{"compound": "Cd7S6Se2Zn", "space_group": "P3m1, No. 156", "system": "neutral sulfur vacancy (V_S) (site 6 of 6), simulation box of 48 atoms", "method": "DD-PBE0", "theoretical widest DOS gap near the Fermi level EF [eV]": 2.023, "theoretical occupied-unoccupied gap [eV]": 2.023}
{"compound": "AsSe5Y6", "space_group": "C2/m, No. 12", "method": "DFT-r2SCAN", "length of lattice vector a [angstrom]": 7.073, "length of lattice vector b [angstrom]": 12.24, "lattice constant c [angstrom]": 7.076, "mass density [g cm⁻³]": 5.767, "average distance from each atom to its closest neighbor [angstrom]": 2.842, "lattice angle β of the conventional cell [°]": 109.4}
{"compound": "As3Ca4La2O2", "space_group": "I4/mmm, No. 139", "method": "SevenNet-0 (machine-learned potential)", "V/N [Å^3/atom]": 23.6}
{"compound": "SnS2", "space_group": "I41/amd", "method": "DFT (LDA)", "theoretical widest DOS gap near the Fermi level EF [eV]": 1.039, "theoretical occupied-unoccupied gap [eV]": 1.039, "experimental value": "SnS2 (P-3m1): band gap 2.22 eV (single crystal, n-type, grown by chlorine vapor transport)"}
{"compound": "Cs3O4Tc", "space_group": "I-42m, No. 121", "method": "vdW-DF2", "me* [m_e]": 1.04}
{"compound": "Cu2HgGeS3Se", "space_group": "Cm", "method": "DFT-HSE06", "heat of formation [eV atom⁻¹]": -0.40}
{"compound": "K2Se5", "space_group": "C2/m, No. 12", "system": "neutral potassium vacancy (V_K), simulation box of 28 atoms", "method": "DFT-HSE06", "theoretical widest DOS gap near the Fermi level EF [eV]": 1.453, "theoretical occupied-unoccupied gap [eV]": 0.000}
{"compound": "AuGe2LaPd", "system": "(100) slab, thickness ≈ 9 Å, indices referred to the ordered cell", "method": "DFT-r2SCAN", "electronic density of states near the Fermi level (within about 0.2 eV) [states/eV per atom]": 0.513}